{"formula": "Hf₆GeAs₂", "sg": "No. 157", "case": "neutral missing As atom, 27-atom cell, from the pure elements", "xc": "DFT-PBEsol", "ΔE_f [eV]": 4.10}
{"formula": "ThIr₂Ge₂", "sg": "No. 67", "case": "In replacing Ge (5-fold site), 1 in 12", "xc": "DFT (r2SCAN)", "substitutional energy [eV]": 1.38}
{"formula": "Ga₃N₂P", "sg": "No. 156", "xc": "DFT (r2SCAN)", "cell volume per atom [Å^3/atom]": 14.1}
{"formula": "V₂IrCoSi₂", "sg": "No. 6", "xc": "DFT-PBEsol", "calculated maximum gap around the Fermi energy [eV]": 0.200, "calculated HOMO-LUMO gap [eV]": 0.200}
{"formula": "BaCo₂N₂", "case": "(101)-oriented film, about 8 Å thick (on the ordered crystal's own axes), with Cu for the outermost Co", "xc": "hybrid DFT (HSE06)", "max. atomic spin moment m_s [μB]": 1.603}
{"formula": "InGa₃Se₃S", "sg": "No. 6", "case": "atomically thin sheet, 2 layers", "xc": "r2SCAN+D3(BJ)", "remark": "doubtful", "ionization energy [eV]": 5.93}
{"formula": "K₄InBr₅", "sg": "No. 87", "xc": "vdW-DF2", "reciprocal of the direction-averaged inverse hole effective mass [m_0]": 0.842}
{"formula": "In₂PAs", "sg": "No. 29", "case": "(100) slab, 10.9 Å film", "xc": "DFT-PBEsol", "surface energy per unit area [J/m²]": 0.53}
{"formula": "Y₄Au₃Zn", "sg": "No. 123", "xc": "DFT (r2SCAN)", "cell volume per atom [Å^3/atom]": 22.9}
{"formula": "Ca₂Pt₇ZnP₃", "sg": "No. 119", "xc": "DFT-PBEsol", "DOS near E_F (about ±0.4 eV) [states/eV per atom]": 0.324}
{"formula": "CaB₂N₃H₁₃", "sg": "No. 14", "xc": "PBEsol+D3(BJ)", "remark": "doubtful: it includes the strain energy of another functional's geometry", "formation enthalpy [eV/atom]": -0.50}
{"formula": "ScRh2Si2", "sg": "I4/mmm", "xc": "PBEsol+DMFT", "maximum long-time d-shell magnetic moment in the paramagnetic phase [μB]": 0.000, "maximum instantaneous local moment of a d shell [μB]": 1.165, "mass enhancement factor": 1.036}
{"formula": "L21 MnCo₂Al", "case": "(110) slab, 6.0 Å film", "xc": "DFT (r2SCAN)", "DOS near E_F (about ±0.2 eV) [states/eV per atom]": 0.536, "spin polarization around the Fermi energy [%]": -16.71, "max. atomic spin moment m_s [μB]": 3.486}
{"formula": "Po₂Bi₂S", "sg": "No. 166", "case": "atomically thin sheet, 2 layers", "xc": "HSE06+D3", "calculated direct gap E_g,dir [eV]": 0.864, "reciprocal of the direction-averaged inverse hole effective mass [m_0]": 0.238}
{"formula": "MAX-phase niobium gallium carbide", "case": "Mg replacing Ga, 1 in 8", "xc": "DFT (r2SCAN)", "substitutional energy [eV]": 1.01}
{"formula": "RuCo3Cu2", "sg": "Amm2", "case": "neutral Cu vacancy (next to 6 Co and 6 Cu), 36-atom cell, from the pure elements", "xc": "GAM", "remark": "doubtful: it includes the strain energy of another functional's geometry", "ΔE_f [eV]": 1.66}